Simulation summary

Crystal; Space group; Method; Remark; Highest Γ-point phonon frequency [cm⁻¹]
Sr₂BN₂Br; R3̄m; r²SCAN; without LO-TO splitting; 1754